formula  symmetry  system  theory  remark  result  experiment
Pb3Zr2TiO9  Amm2, orthorhombic  -  PBE+U  -  hole mass (harmonic mean over directions) 0.579 m_e  -
Bi2Se3  Pnma, orthorhombic  (010)-plane biaxial strain: -1.5%  PBE+D3(BJ)  -  hole mass (harmonic mean over directions) 0.368 m_e; energy relative to the unstrained cell 2.746 meV/atom; mean in-plane stress, positive in tension -1.027 GPa  unstrained Bi2Se3 (R-3m): hole mass = 0.12 m_e
RbBe2BO3F2  R32  -1.2% biaxial strain in the (0001) plane  PBEsol  -  hole mass (harmonic mean over directions) 2.066 m_e; energy relative to the unstrained cell 3.071 meV/atom; mean in-plane stress, positive in tension -3.083 GPa  -
LaYO3  P-3m1  +0.8% biaxial strain in the (0001) plane  r²SCAN+D3(BJ)  -  hole mass (harmonic mean over directions) 9.131 m_e  -
Ca5ZnO6  P-6m2, hexagonal  (0001)-plane biaxial strain: -1.5%  r2SCAN  -  hole mass (harmonic mean over directions) 3.898 m_e; energy relative to the unstrained cell 4.685 meV/atom; mean in-plane stress, positive in tension -3.119 GPa  -
Ge3STe2  P-3m1, trigonal  -  PBEsol  doubtful: the gap is so narrow that the bands may be inverted  hole mass (harmonic mean over directions) 0.032 m_e  -
laurionite (HPbOCl)  -  -  GLLB-SC  doubtful  hole mass (harmonic mean over directions) 1.692 m_e  -
TiWO5  Pm, monoclinic  (001)-plane biaxial strain: -1%  r2SCAN  -  hole mass (harmonic mean over directions) 1.884 m_e; energy relative to the unstrained cell 3.741 meV/atom; mean in-plane stress, positive in tension -4.836 GPa  -
Na2Cu2SeTe  P4mm, tetragonal  -  r²SCAN+rVV10  -  hole mass (harmonic mean over directions) 0.325 m_e  -
Cd3Ga2SnO8  Cm, monoclinic  (100)-plane biaxial strain: +2%  PBE+D3(BJ)  doubtful  hole mass (harmonic mean over directions) 6.534 m_e  -
Li2TaNbO6  R-3  -  SCAN  -  hole mass (harmonic mean over directions) 1.808 m_e  -
La4CuAlO8  C2/m, monoclinic  -  PBE+U  doubtful  hole mass (harmonic mean over directions) 1.910 m_e  -
Cu2InAlO4  Imm2, orthorhombic  (100)-plane biaxial strain: +0.5%  PBE  doubtful  hole mass (harmonic mean over directions) 3.315 m_e  -
Ta3VO10  Amm2, orthorhombic  under +3% shear between [001] and [100]  PBE  doubtful  hole mass (harmonic mean over directions) 6.432 m_e  -
MoW3S8  Imm2  +1.6% biaxial strain in the (001) plane  GFN1-xTB (tight binding)  -  hole mass (harmonic mean over directions) 0.818 m_e; energy relative to the unstrained cell 3.696 meV/atom; mean in-plane stress, positive in tension 2.057 GPa  -
α-Si3N4  -  (11-20)-plane biaxial strain: +1.5%  GFN1-xTB (tight binding)  doubtful  hole mass (harmonic mean over directions) 3.442 m_e  -